Calculated properties

Sm2Cr3Sn4 in Cmce was studied in DFT-PBE, where its unit cell dimension a equals 6.244 Å, its cell parameter along the b axis equals 15.99 Å and its unit-cell edge length c equals 8.197 Å.

Within DFT-r2SCAN, Li7Pb2 in Cmmm is found to have a unit cell dimension a of 10.03 Å, a cell parameter along the b axis of 13.95 Å, a unit-cell edge length c of 4.759 Å, a volumetric mass density of 4.619 g/cm³, a ⟨dNN⟩ of 2.780 Å and a shortest Li–neighbor distance in the first coordination shell of 2.719 Å. Measurements on Li7Pb2 (hexagonal, P321) find a density of 4.53 g/cm³ (helium displacement densitometer).

AuCuAl4 in Cccm (+1.2% [100] uniaxial strain) was studied in DFT-PBEsol, where its unit cell dimension a equals 5.095 Å, its cell parameter along the b axis equals 8.701 Å, its unit-cell edge length c equals 8.597 Å, its volumetric mass density equals 6.421 g/cm³, its ⟨dNN⟩ equals 2.593 Å and its shortest Cu–neighbor distance in the first coordination shell equals 2.547 Å.

SnGe2SiO8 in P3m1 was studied in DFT-PBEsol, where its unit cell dimension a equals 5.678 Å, its unit-cell edge length c equals 9.299 Å, its volumetric mass density equals 2.686 g/cm³ and its ⟨dNN⟩ equals 1.691 Å.

hcp Re in P63/mmc (at 5 GPa) was studied in DFT-r2SCAN, where its unit cell dimension a equals 2.745 Å, its unit-cell edge length c equals 4.451 Å, its volumetric mass density equals 21.29 g/cm³, its ⟨dNN⟩ equals 2.732 Å, its shortest Re–neighbor distance in the first coordination shell equals 2.732 Å and its longest Re–neighbour distance in the first coordination sphere equals 2.745 Å. When Re (hcp, P63/mmc) at ambient pressure is measured, a = 2.76, c = 4.46 Å (298 K) and the density is 21.02 g/cm³ (293 K).

Within DFT-PBEsol, GaAl2As3 in Imm2 (-2.4% [100] uniaxial strain) is found to have a unit cell dimension a of 3.929 Å, a cell parameter along the b axis of 12.07 Å, a unit-cell edge length c of 5.744 Å, a volumetric mass density of 4.247 g/cm³, a ⟨dNN⟩ of 2.445 Å and a shortest Ga–neighbor distance in the first coordination shell of 2.449 Å.

CaFCl in P4/nmm was studied in DFT (LDA), where its unit cell dimension a equals 3.780 Å, its unit-cell edge length c equals 6.631 Å, its volumetric mass density equals 3.313 g/cm³, its ⟨dNN⟩ equals 2.490 Å, its shortest F–neighbor distance in the first coordination shell equals 2.296 Å and its longest F–neighbour distance in the first coordination sphere equals 2.296 Å. Measurements on it find a = 3.894, c = 6.818 Å (PbFCl type, single crystal, X-ray diffraction).

Within DFT-PBEsol, TaVS5 in Pm (at 3 GPa) is found to have a unit cell dimension a of 4.540 Å, a cell parameter along the b axis of 4.009 Å, a unit-cell edge length c of 7.276 Å, a volumetric mass density of 4.924 g/cm³, a ⟨dNN⟩ of 2.272 Å and a shortest S–neighbor distance in the first coordination shell of 2.198 Å.